Formula, System, Method, Remark, Result
rock-salt SrO with 1 Be for Sr in 16 formula units, "stress-free, space group R3m", r2SCAN+rVV10, not checked against measurements, share of O in the valence band edge 0.92; share of Sr in the valence band edge 0.08; share of Sr in the conduction band edge 0.93; share of O in the conduction band edge 0.06
"(In + Sb)-doped rutile TiO2 (16-f.u. cell, Ti sites substituted with 1 In and 1 Sb)", "minimum-energy configuration among those examined, symmetry P1, at zero applied stress", r2SCAN+rVV10, not checked against measurements; the rutile cell can't hold a distortion that may lower it, share of O in the valence band edge 0.98; share of Ti in the conduction band edge 0.92; share of O in the conduction band edge 0.05